Crystal & Case & Functional & Remark & Quadrupole coupling C_Q of ⁶⁷Zn [MHz] & Field-gradient asymmetry η \\
\hline
InGaZnO₄ (amorphous, low density, 5.24 g/cm³) & Zn atom (with a share of the trapped electrons; neighbours O at 1.93 and 1.96 Å; nearest metal In at 2.60 Å; 1.67 Å from the defect) at an O vacancy (charge 0; the missing O was bonded to 1 In, 1 Ga and 1 Zn; nearest metals Zn at 1.7 Å, In at 1.7 Å, Ga at 2.8 Å, In at 3.1 Å and Ga at 3.3 Å) & HSE06 on r²SCAN geometries & such values missed their lab check; a learned potential made the glass & 44.5 & 0.23 \\